crystal	space group	system	theory	net spin on all the Ga atoms [electrons]	net spin on all the In atoms [electrons]	net spin on all the N atoms [electrons]
wurtzite GaN	P6₃mc	pair made of indium replacing gallium and a vacant nitrogen site, charge 0, spin 1/2, about Cs symmetry	PBEsol on HSE06 geometries	0.54	0.08	0.39